Computed values

r2SCAN+rVV10 with HSE06 band edges predicts that HfGeO4 (001) deposited on ScAlCO (01-12) has a valence band step from ScAlCO to HfGeO4 of -4.41 eV and a conduction band step from ScAlCO to HfGeO4 of 0.665 eV.